Task: estimate the LDA result for WCu2Ni (Pmmm) (on the lattice of WPt2Ni).
Answer: density of states within about 0.2 eV of the Fermi level 0.832 states/eV per atom and mean Fermi velocity 2.897 10⁵ m/s

Q: What does SOGGA give for Zn2Pt2IrNiTa2 (C222) ((001) plane strained biaxially by +1.6%)?
A: The density of states within about 0.2 eV of the Fermi level is 0.608 states/eV per atom, the energy relative to the unstrained cell is 10.04 meV/atom and the mean in-plane stress, positive in tension is 7.034 GPa.

Q: What does mBEEF give for AlPt2HfCa (I-4m2)?
A: The density of states within about 0.2 eV of the Fermi level is 0.629 states/eV per atom.

Q: What does optB88-vdW give for TiNbGeSi3 (C2)?
A: The density of states within about 0.2 eV of the Fermi level is 0.271 states/eV per atom.

Task: estimate the PBEsol result for VNb3Ta2C3 (P3m1).
Answer: density of states within about 0.2 eV of the Fermi level 0.384 states/eV per atom, shear modulus (Hill average) 101.7 GPa, Young's modulus (Hill average) 267.8 GPa, elastic constant C11 451.5 GPa, elastic constant C12 152.2 GPa and elastic constant C13 128.3 GPa

Q: What does MS0 give for PtLa2 (I4/mcm) (keeping the La2Ni lattice)?
A: The density of states within about 0.2 eV of the Fermi level is 0.971 states/eV per atom.

Q: What does rev-vdW-DF2 give for MgYLa2 (Pmmm)?
A: The density of states within about 0.2 eV of the Fermi level is 1.254 states/eV per atom and the mean Fermi velocity is 2.441 10⁵ m/s.

Q: What does BLYP+U give for CoAuSe2 (P63/mmc)?
A: The density of states within about 0.2 eV of the Fermi level is 0.089 states/eV per atom.

Q: What does mBEEF give for CdMg2 (C2/c) (keeping the Mg2Rh lattice)?
A: The density of states within about 0.2 eV of the Fermi level is 0.277 states/eV per atom.

Task: estimate the HSE06 result for InLa2Si2 (Immm).
Answer: density of states within about 0.2 eV of the Fermi level 0.460 states/eV per atom

Q: What does BEEF-vdW give for Ga3InN3As (Cm) ((010) plane strained biaxially by +3%)?
A: The density of states within about 0.2 eV of the Fermi level is 0.103 states/eV per atom, the energy relative to the unstrained cell is 17.69 meV/atom and the mean in-plane stress, positive in tension is 5.709 GPa.

Task: estimate the WC result for InNb6Ti (Pm-3).
Answer: density of states within about 0.2 eV of the Fermi level 1.248 states/eV per atom

Task: estimate the LDA result for MgPtPd2 (P4/mmm) (-1% biaxial strain in the (001) plane).
Answer: density of states within about 0.2 eV of the Fermi level 0.969 states/eV per atom, mean Fermi velocity 3.893 10⁵ m/s, energy relative to the unstrained cell 1.384 meV/atom and mean in-plane stress, positive in tension -1.672 GPa

Q: What does optB86b-vdW give for Ni2ZrP2 (I4/mmm) ((100) plane strained biaxially by +1%)?
A: The density of states within about 0.2 eV of the Fermi level is 0.432 states/eV per atom, the energy relative to the unstrained cell is 2.554 meV/atom and the mean in-plane stress, positive in tension is 2.967 GPa.

Task: estimate the PBEsol result for Zn2Pt4La (I4/mmm).
Answer: density of states within about 0.2 eV of the Fermi level 0.505 states/eV per atom, shear modulus (Hill average) 31.81 GPa, Young's modulus (Hill average) 89.56 GPa, elastic constant C11 204.4 GPa, elastic constant C12 167.2 GPa and elastic constant C13 113.8 GPa

Q: What does optB88-vdW give for Pd3TeSe5 (R3)?
A: The density of states within about 0.2 eV of the Fermi level is 0.436 states/eV per atom.

Q: What does r²SCAN give for Rh4Ga3Ge (P4/mmm)?
A: The density of states within about 0.2 eV of the Fermi level is 0.359 states/eV per atom, the shear modulus (Hill average) is 56.12 GPa, the Young's modulus (Hill average) is 154.3 GPa, the elastic constant C11 is 327.2 GPa, the elastic constant C12 is 101.2 GPa and the elastic constant C13 is 186.3 GPa.

Q: What does AM05 give for Au2PdLa (R3m)?
A: The density of states within about 0.2 eV of the Fermi level is 0.442 states/eV per atom and the mean Fermi velocity is 5.089 10⁵ m/s.

Task: estimate the r²SCAN result for Ga2InB2Sb5 (R3m).
Answer: density of states within about 0.2 eV of the Fermi level 0.071 states/eV per atom

Q: What does WC give for Sn2AuCa3 (P4/mmm)?
A: The density of states within about 0.2 eV of the Fermi level is 0.476 states/eV per atom.

Task: estimate the r2SCAN+SOC result for AlEuSr2 (P4mm).
Answer: density of states within about 0.2 eV of the Fermi level 1.107 states/eV per atom, largest spin moment on one atom 6.586 μB and largest orbital moment on one atom, in size 0.273 μB

Task: estimate the SCAN result for PtSnS2Te2 (P3m1).
Answer: density of states within about 0.2 eV of the Fermi level 0.247 states/eV per atom

Task: estimate the r²SCAN result for RhBa2 (P-3m1) (keeping the Ba2Au lattice).
Answer: density of states within about 0.2 eV of the Fermi level 0.757 states/eV per atom, mean Fermi velocity 3.898 10⁵ m/s, Drude plasma energy (mean over directions) 2.618 eV, Drude plasma energy (in the basal plane) 2.568 eV, Drude plasma energy (along c) 2.715 eV and resistivity times mean free path, ρλ (mean over directions) 29.74 10⁻¹⁶ Ω m²

Task: estimate the PBEsol result for BeZnPb2P2As2 (P1).
Answer: density of states within about 0.2 eV of the Fermi level 0.046 states/eV per atom

Task: estimate the PBEsol result for In2Rh4NbTa3 (Amm2) ((010) plane strained biaxially by +0.8%).
Answer: density of states within about 0.2 eV of the Fermi level 0.808 states/eV per atom, energy relative to the unstrained cell 1.608 meV/atom and mean in-plane stress, positive in tension 2.042 GPa

Task: estimate the r2SCAN+SOC result for Mo2GeSi3 (Cm).
Answer: density of states within about 0.2 eV of the Fermi level 0.075 states/eV per atom

Q: What does r²SCAN give for La3FeBi (R3m)?
A: The density of states within about 0.2 eV of the Fermi level is 0.802 states/eV per atom.

Q: What does LDA give for Sc2O (P-3m1)?
A: The density of states within about 0.2 eV of the Fermi level is 0.952 states/eV per atom and the mean Fermi velocity is 2.413 10⁵ m/s.

Task: estimate the PBEsol result for Ta2Cr2C3 (C2/m).
Answer: density of states within about 0.2 eV of the Fermi level 0.476 states/eV per atom

Task: estimate the r²SCAN result for NiK2Sr2O2Se2 (I4/mmm).
Answer: density of states within about 0.2 eV of the Fermi level 0.100 states/eV per atom, spin polarisation near the Fermi level -61.27 % and largest spin moment on one atom 1.650 μB

Task: estimate the rMS-RPBEl result for PtNiMnSc (F-43m) (keeping the ScMnRhPt lattice).
Answer: density of states within about 0.2 eV of the Fermi level 0.653 states/eV per atom, mean Fermi velocity 5.143 10⁵ m/s, spin polarisation near the Fermi level -21.42 % and largest spin moment on one atom 4.079 μB

Task: estimate the PBEsol result for Hf2B3C (Imm2) (keeping the Y2B3C lattice).
Answer: density of states within about 0.2 eV of the Fermi level 0.348 states/eV per atom